Computed values

According to ωB97M-V//ωB97X-D3(BJ), gaseous Ru(CO)4(N2) (name: tetracarbonyl(dinitrogen)ruthenium) has a Ru 4d character of the excess-electron orbital in the fragmented anion of 35 %, a C 2p character of the excess-electron orbital in the fragmented anion of 30 %, an O 2p character of the excess-electron orbital in the fragmented anion of 14 %, a C 2s character of the excess-electron orbital in the fragmented anion of 11 %, a portion of the attached electron's MO in the fragmented anion not spanned by the occupied free-atom shells of 7 % and a r_rms of the excess-electron orbital (fragmented anion) of 1.9 Å.